DFT results

amorphous InGaZnO_x (In/Ga/Zn molar ratio 3/2/1), O atom (neighbours Ga at 1.84 Å (which has 4 O), Zn at 2.14 Å (6 O), In at 2.27 Å (5 O), In at 2.31 Å (6 O); 3.29 Å from the defect) at an O vacancy (charge +2; the missing O was bonded to 2 In, 1 Ga and 1 Zn; nearest metals Zn at 2.5 Å, In at 2.8 Å, Ga at 2.8 Å, In at 3.3 Å and In at 3.5 Å), broadening of 1 eV, energy axis shifted so the ZnO peak matches experiment by r2SCAN with a full core hole (remark: such values missed their lab check; a learned potential made the glass; includes a lasting rearrangement of the glass) → onset of the O K-edge absorption (where the cross-section reaches 0.25 Mb) 531.39 eV, centroid of the O K-edge absorption (over 528 to 548 eV) 538.63 eV, peak energy of the O K-edge absorption (1st of 3 peaks) 532.7 eV, peak energy of the O K-edge absorption (2nd of 3 peaks) 535.5 eV, peak energy of the O K-edge absorption (3rd of 3 peaks) 540.4 eV
the reaction Ta(CH3)2(NH)Cl2* → Ta(CH3)2NCl2* + H* on N-terminated ε-TaN(10-11) by RPBE//rev-vdW-DF2 (remark: the barrier may be far too high, as the path may not begin at the reactant's lowest pose) → activation barrier from the adsorbed reactant 1.10 eV
wurtzite-structure ZnO containing 16.7 at.% sodium and 16.7 at.% indium relative to total cations, fully relaxed, single Zn$_{32}$Na$_{8}$In$_{8}$O$_{48}$ SQS by r2SCAN+rVV10 (remark: not checked against measurements) → lattice constant a 3.346 Å, lattice constant c 5.259 Å
surface reaction AlH$_{2}$(CH$_{3}$)_ads → AlH$_{2}$_ads + CH$_{3}$_ads on NiAl(100), Al termination by harmonic transition-state theory on RPBE//rev-vdW-DF2 (remark: no saddle was found on the path) → log10 of the forward rate constant in s⁻¹ (200 °C) 4.5, log10 of the forward rate constant in s⁻¹ (300 °C) 6.0, log10 of the forward rate constant in s⁻¹ (400 °C) 7.0, log10 of the backward rate constant in s⁻¹ (300 °C, per site at unit coverages) 5.4, log10 of the reaction probability per collision from the gas (300 °C) 0.0
amorphous La2Si2O7, one H2O molecule, at one cell's bottleneck, in a ring of 3 La, 1 Si and 4 O atoms, centred 1.66 Å from the nearest atom of the undisturbed glass, closest contact H to O 1.40 Å, at the transition state by r2SCAN+rVV10 (remark: a learned potential made the glass; bonds of the glass change; for the intact gas, which may also react with the glass) → Bader charge of the molecule -0.05 e, longest bond length in the molecule 1.017 Å, largest displacement of an atom of the glass 0.84 Å, strain energy of the glass 1.22 eV
cubic diamond (carbon), Ge–C defect pair (Ge$_{\mathrm{C}}$–C$_{\mathrm{i}}$), charge +1, spin 1/2, about C1 symmetry, nucleus: C with 4 C at 1.50 to 1.56 Å, 2.28 Å from the atom with the most spin by r2SCAN on HSE06 geometries → net spin on the atom (in its Voronoi cell) 0.039 electrons
N-for-O substitution in amorphous Ga-Zn oxide with 1 Ga to every 2 Zn by r2SCAN (remark: a learned potential made the glass; not checked against measurements, and a related check on crystals missed; a single hole may be bound too weakly) → standard deviation over sites of the effective correlation energy U 0.47 eV
gas-phase abstraction pathway from TaF$_{5}$ + GeH$_{3}$ to TaF$_{4}$ + GeH$_{3}$F by ωB97X-D3(BJ) → reaction entropy at 298 K and 1 bar 12.9 J/(mol K), zero-point contribution to the reaction enthalpy 6.1 kJ/mol